First-principles data

At the rev-vdW-DF2 level, In2PI (R3m) shows a hole effective mass mh* harmonically averaged over directions of 0.494 m0. At the PBE+D3 level, SnSiO4 (Pmn21) shows a hole effective mass mh* harmonically averaged over directions of 1.623 m0. According to rVV10, ordered W0.5Mo0.5SeTe (P-6m2, hexagonal) ([1-100] axis strained uniaxially by +0.75%) (remark: doubtful) has a hole effective mass mh* harmonically averaged over directions of 0.997 m0. At the DFT (PBE) level, α-HGaO2 (remark: doubtful) shows a hole effective mass mh* harmonically averaged over directions of 2.758 m0. At the DFT (PBE) level, Cs2PtC2 (P-3m1) (+4.5% uniaxial strain along [0001], other dimensions held) (remark: doubtful) shows a hole effective mass mh* harmonically averaged over directions of 0.563 m0. At the DFT (PBEsol) level, ordered Ge0.5Si0.5O2 (P21, monoclinic) ([001] axis strained uniaxially by +0.8%) (remark: doubtful) shows a hole effective mass mh* harmonically averaged over directions of 2.774 m0. At the PBE+D3 level, SbSBr (Pnma) (+1% biaxial strain in the (010) plane) shows a hole effective mass mh* harmonically averaged over directions of 0.733 m0. According to PBE+D3(BJ), Sn2PtS5Se (Cm, monoclinic) (under biaxial strain of +1% in the (100) plane) has a hole effective mass mh* harmonically averaged over directions of 0.495 m0, a strain energy of 1.132 meV/atom and a mean biaxial stress (tension positive) of 0.900 GPa.